rev-vdW-DF2//r²SCAN+rVV10 predicts that the reaction Si-H* + InMe3 → Si-InMe2* + CH4 (ligand exchange on a hydrogen-ended surface) on Si(100)-(2×1), with one H on each dimer atom (1.18 nm² cell) (remark: not checked against measurements) has an activation barrier (from the adsorbed state) of 1.00 eV, a transition-state energy (relative to the separated reactants) of 0.56 eV, a reverse barrier (from the adsorbed products) of 1.90 eV and an overall barrier (largest rise from any state to a later one, desorption included) of 1.00 eV. r²SCAN+rVV10 predicts that the reaction O-SiMe3* + ZnEt2 → O-ZnEt* + SiMe3Et (inhibitor's displacement; following O-H* + SiMe3(NMe2) → O-SiMe3* + HNMe2; the grafted Si is bonded to one O of the surface) on α-cristobalite SiO2(101) with 4.9 single silanols per nm² (1.63 nm² cell) (remark: not checked against measurements) has an activation barrier (from the adsorbed state) of 1.90 eV, a transition-state energy (relative to the separated reactants) of 1.15 eV, a reverse barrier (from the adsorbed products) of 1.67 eV and an overall barrier (largest rise from any state to a later one, desorption included) of 1.90 eV.